{"formula": "ordered TiGe0.75Si0.25", "sg": "P21/m, monoclinic", "xc": "r2SCAN", "rms displacement of Si along the a axis at 298 K [Å]": 0.069, "rms displacement of Si along the b axis at 298 K [Å]": 0.064, "u_rms of Si along c at 298 K [Å]": 0.072}
{"formula": "Ag2CdSiSe3S", "sg": "Cm, monoclinic", "xc": "r2SCAN and r2SCAN+rVV10", "high-frequency relative permittivity": 6.84, "ε_ion": 3.04, "refraction index": 2.62, "optical anisotropy Δn": 0.070, "reflectivity below the band gap": 0.200, "optical polarizability [Å³ per formula unit]": 30.7}
{"formula": "CoF2", "sg": "Pa-3, cubic", "xc": "r2SCAN+U", "average phonon frequency of the Co atoms [cm⁻¹]": 209, "average phonon frequency of the F atoms [cm⁻¹]": 303}
{"formula": "ordered MoSe0.5S1.5", "sg": "P-6m2, hexagonal", "xc": "r2SCAN and r2SCAN+rVV10", "highest infrared-active longitudinal optical mode frequency [cm⁻¹]": 468}
{"formula": "Ca3Si9B36C", "sg": "R3m, rhombohedral", "xc": "r2SCAN", "elastic constant C11 [GPa]": 406, "elastic constant C12 [GPa]": 61.4, "elastic constant C13 [GPa]": 51.7, "elastic constant C33 [GPa]": 373, "elastic constant C44 [GPa]": 137, "elastic constant C14 [GPa]": -17.7}
{"formula": "HfGe2O6", "sg": "C2/c, monoclinic", "xc": "r2SCAN", "remark": "without LO-TO splitting", "highest-frequency Γ mode without LO–TO splitting [cm⁻¹]": 979}
{"formula": "Ag2CdSiTeS3", "sg": "Cm, monoclinic", "xc": "r2SCAN with spin–orbit coupling", "remark": "The undoped crystal's own electrons and holes change the coefficient by 10 μV/K or more up to 10¹⁸ per cm³ at 900 K, and the second set's often at heavier doping and lower temperature too. Those values hang on the gap, and on giving electrons and holes the same relaxation time. r2SCAN usually makes a gap too narrow. HSE06 gives these bands a gap of 1.49 eV", "600 K intrinsic carrier concentration [cm⁻³]": 3.4e+15, "900 K intrinsic carrier concentration [cm⁻³]": 1.4e+17}
{"formula": "ordered CaHf0.5Zr0.5O3", "sg": "P21/c, monoclinic", "case": "free holes", "xc": "r2SCAN with spin–orbit coupling", "largest ratio of power factor to scattering time at 300 K [×10¹⁰ W/(m K² s)]": 9.8, "largest ratio of power factor to scattering time at 600 K [×10¹⁰ W/(m K² s)]": 21, "largest ratio of power factor to scattering time at 900 K [×10¹⁰ W/(m K² s)]": 25}
{"formula": "RbSbS2", "sg": "P-1, triclinic", "case": "free holes", "xc": "HSE06 with spin–orbit coupling", "S (900 K, doping 1e+18 cm⁻³) [μV/K]": 807, "S (900 K, doping 1e+19 cm⁻³) [μV/K]": 609, "S (900 K, doping 1e+20 cm⁻³) [μV/K]": 411, "S (900 K, doping 1e+21 cm⁻³) [μV/K]": 216}
{"formula": "Mo3B2", "sg": "P4/mbm", "case": "at 300 K", "xc": "r2SCAN", "remark": "metallic, and in good metals electrons carry most of the heat; the lattice part leaves out scattering by electrons, so may be too high", "κe (Wiedemann–Franz, 300 K) [W/m·K]": 34, "lattice contribution to the thermal conductivity [W/m·K]": 32, "isotopically pure lattice thermal conductivity [W/m·K]": 76, "phonon thermal conductivity for a grain size of 100 nm [W/m·K]": 17, "thermal diffusivity of the lattice [mm²/s]": 11, "CV [MJ/(m³ K)]": 2.90, "anharmonic phonon line width in % of frequency (heat-capacity-weighted average)": 0.14}
{"formula": "Al5P3S3", "sg": "Pmm2, orthorhombic", "case": "electron transport", "xc": "r2SCAN with spin–orbit coupling", "maximum PF/τ at 300 K with a Seebeck coefficient of at least 100 μV/K in magnitude [×10¹⁰ W/(m K² s)]": 7.1}
{"formula": "KZnCrF6", "sg": "P-31c", "xc": "r2SCAN+U", "phonon contribution to the Helmholtz free energy (T = 50 K) [meV/atom]": 50, "phonon contribution to the Helmholtz free energy (T = 100 K) [meV/atom]": 48, "phonon contribution to the Helmholtz free energy (T = 200 K) [meV/atom]": 35, "phonon contribution to the Helmholtz free energy (T = 298 K) [meV/atom]": 13, "phonon contribution to the Helmholtz free energy (T = 600 K) [meV/atom]": -94, "phonon contribution to the Helmholtz free energy (T = 1000 K) [meV/atom]": -292}